DFT results

* NbPd$_{2}$Pt in I4/mmm, tetragonal, (112) slab: DFT-r2SCAN work function 4.89 eV
* Ta$_{5}$Co in Cmmm, orthorhombic, (001) slab: DFT-r2SCAN surface energy 2.69 J/m²
* Zr2CuGe4 in Cmcm: DFT-r2SCAN formation energy -0.56 eV per atom
* Ba$_{2}$CuZn in P6$_{3}$/mmc, hexagonal: DFT-r2SCAN density 4.41 g/cm³, energy above competing phases 6 meV/atom, cohesive energy 2.48 eV/atom, states at Fermi level 0.92 per eV per atom
* Ruddlesden-Popper SrNdCoO$_{4}$ in I4mm, tetragonal: DFT-r2SCAN (remark: 4f moments left out) magnetic moment 0.00 μB per atom
* CaGe$_{4}$O$_{9}$ in P321, trigonal: DD-RSH-CAM with spin-orbit coupling calculated excess of the least direct gap over the band gap by DD-RSH-CAM 0.06 eV
* Zr$_{4}$Zn$_{3}$ in P6/mmm, hexagonal, (20$\bar{2}$1) slab: DFT-r2SCAN work function 3.58 eV
* Cu$_{8}$In$_{4}$Al$_{4}$AsTe$_{15}$ in P1, triclinic: HSEsol density 5.75 g/cm³, energy above competing phases 30 meV/atom